DFT results

When a single strontium impurity atom in monoclinic RhRu$_5$ (Cm) is calculated with r2SCAN, the solution energy of Sr is 3.99 eV, the Sr dissolution enthalpy under solute-saturated conditions is 4.77 eV and the volume change per Sr solute atom is 11.9 Å3.
We ran r2SCAN on a dilute Sr solute in Nb5B6 (Cmmm) and found that its solution energy of Sr is 4.06 eV, its Sr dissolution enthalpy under solute-saturated conditions is 4.06 eV and its volume change per Sr solute atom is 10.2 Å3.